Simulation summary

| Formula | Space group | System | Functional | Average DOS within approximately ±0.2 eV of the Fermi level [states/eV per atom] |
|---|---|---|---|---|
| (110)-oriented tetragonal Pd8Cu surface | I4/mmm, #139 | 5.8-Å-thick slab | GGA-PBEsol | 1.721 |
| (100)-oriented tetragonal YbCuAs2 surface | P4/nmm, #129 | 5.8-Å-thick slab | GGA-PBEsol | 1.558 |